Calculated properties

Mo solute at the (213̄1) twin boundary in hexagonal close-packed Ru, one solute atom per 0.93 nm²; GGA-PBEsol (remark: only its sign in r2SCAN was checked against measurements); ΔW_sep per solute atom (Rice-Wang), solute at the most stable site of either fracture surface, negative for embrittlement: -0.03 eV
interstitial O at the coincidence interface of C54 TiSi2(001) with bcc Ta(110), one solute atom per 1.18 nm², matched at 6:15 surface cells, rotated by 10.7°, Ta strained by 1.6% and 0.2%, with a the shortest axis and c the longest; RPBE (remark: the same calculation in r2SCAN missed its lab check; an idealized interface, with no sites tried inside the Ta; the conductor would break within itself first); ΔW_sep per solute atom (Rice-Wang), solute on the TiSi₂ fracture surface, negative for embrittlement: -0.77 eV
N in the fcc-Cu Σ9(111)/(1̄1̄5)[11̄0] asymmetric tilt GB, one solute atom per 1.00 nm²; RPBE (remark: only its sign in r2SCAN was checked against measurements); effect of solute on work of separation, per solute atom, Rice-Wang (positive = cohesion-enhancing, negative = embrittling), without solute rearrangement to other surface sites: -0.30 eV
B at the coincidence interface of W(001) with TiN(001), one solute atom per 0.80 nm², matched at 8:9 surface cells, rotated by 45°, TiN strained by -0.2% and -0.2%; r²SCAN (remark: this method missed its lab check; an idealized interface, with no sites tried inside the TiN); Rice-Wang embrittlement energy per solute atom, signed negative for embrittlers and positive for cohesion enhancers, solute ending up on the W fracture surface: 0.00 eV; solute-induced change in work of separation, with the solute on the W side after fracture: 0.00 J/m²
interstitial hydrogen at the commensurate Ru(0001)/NiAl(110) interface, one solute atom per 0.93 nm², matched at 8:15 surface cells, rotated by 30°, Ru strained by -0.2% and -2.2%; GGA-PBEsol (remark: the same calculation in r2SCAN missed its lab check; an idealized interface, with no sites tried inside the Ru; the conductor would break within itself first); ΔW_sep per solute atom (Rice-Wang), solute on the NiAl fracture surface, negative for embrittlement: -0.47 eV
F at the Σ3 (112)[11̄0] symmetric tilt grain boundary of bcc Mo, one solute atom per 0.73 nm²; RPBE (remark: only its sign in r2SCAN was checked against measurements); ΔW_sep per solute atom (Rice-Wang), solute at the most stable site of either fracture surface, negative for embrittlement: -5.14 eV
Cl-for-Ni substitution at the (101) twin interface in MnP-type NiSi, one solute atom per 1.01 nm²; GGA-PBEsol (remark: not checked against measurements; the fracture surfaces are metastable); ΔW_sep per solute atom (Rice-Wang), solute at the most stable site of either fracture surface, negative for embrittlement: -3.90 eV
ruthenium substituted for titanium at the (131) twin boundary in C54-structured TiSi₂, one solute atom per 0.73 nm², with a the shortest axis and c the longest; GGA-PBEsol (remark: not checked against measurements); effect of solute on work of separation, per solute atom, Rice-Wang (positive = cohesion-enhancing, negative = embrittling), without solute rearrangement to other surface sites: -0.45 eV
interstitial N at the coincidence interface of C54 TiSi2(001) with Ru(0001), one solute atom per 0.79 nm², matched at 1:3 surface cells, rotated by 29.9°, Ru strained by 2% and 1.4%, with a the shortest axis and c the longest; GGA-PBEsol (remark: the same calculation in r2SCAN missed its lab check; an idealized interface, with no sites tried inside the Ru; the conductor would break within itself first); Rice-Wang embrittlement energy per solute atom, signed negative for embrittlers and positive for cohesion enhancers, solute ending up on the Ru fracture surface: -1.65 eV
Rh(O) Σ11 (113)/[11̄0] symmetric tilt grain boundary, fcc Rh host with O at the boundary, one solute atom per 0.84 nm²; GGA-PBEsol (remark: only its sign in r2SCAN was checked against measurements); ΔW_sep per solute atom (Rice-Wang), solute at the most stable site of either fracture surface, negative for embrittlement: -3.00 eV
S substituting for Cu at the coincidence interface of Al-terminated θ-CuAl2(001) with Ti(0001), one solute atom per 1.08 nm², matched at 3:15 surface cells, rotated by 15°, Ti strained by 0.1% and -3.6%; GGA-PBEsol (remark: the same calculation in r2SCAN missed its lab check; an idealized interface, with no sites tried inside the Ti; the partner has distorted; the interface was relaxed in a higher electronic state; the conductor would break within itself first); Rice-Wang embrittlement energy per solute atom, signed negative for embrittlers and positive for cohesion enhancers, solute ending up on the Ti fracture surface: -1.37 eV
Mo at the Rh(111)/TiN(111) coincidence interface with Ti-terminated TiN, one solute atom per 1.00 nm², matched at 16:13 surface cells, rotated by 13.9°, TiN strained by -0.4% and -0.4%; RPBE (remark: the same calculation in r2SCAN missed its lab check; an idealized interface, with no sites tried inside the TiN; the conductor would break within itself first); Rice-Wang embrittlement energy per solute atom, signed negative for embrittlers and positive for cohesion enhancers, solute ending up on the Rh fracture surface: -0.47 eV
Re at the Mo/TaN coincidence phase boundary, (110) plane of Mo against the Ta-terminated (0001) plane of WC-type TaN, one solute atom per 1.05 nm², matched at 15:14 surface cells, rotated by 0.4°, TaN strained by 1.4% and -0.7%; GGA-PBEsol (remark: the same calculation in r2SCAN missed its lab check; an idealized interface, with no sites tried inside the TaN); ΔW_sep per solute atom (Rice-Wang), solute on the TaN fracture surface, negative for embrittlement: 1.47 eV
Si-decorated coherent Rh(111)/Ru(0001) interface, one solute atom per 0.75 nm², matched at 1:1 surface cells, rotated by 0°, Ru strained by -0.6% and -0.6%; RPBE (remark: the same calculation in r2SCAN missed its lab check; an idealized interface, with no sites tried inside the Ru; the conductor would break within itself first); Rice-Wang embrittlement energy per solute atom, signed negative for embrittlers and positive for cohesion enhancers, solute ending up on the Rh fracture surface: -0.54 eV
Ti replacing Al at the (112)[11̄0] STGB in θ-CuAl₂, one solute atom per 0.83 nm²; RPBE (remark: not checked against measurements; the fracture surfaces are metastable); ΔW_sep per solute atom (Rice-Wang), solute at the most stable site of either fracture surface, negative for embrittlement: 0.28 eV
substitutional Ru on the Sc site at the Σ5 (210)[001] symmetric tilt grain boundary in L1₂-ordered Al₃Sc, one solute atom per 1.12 nm²; RPBE (remark: not checked against measurements); ΔW_sep per solute atom (Rice-Wang), solute at the most stable site of either fracture surface, negative for embrittlement: -0.45 eV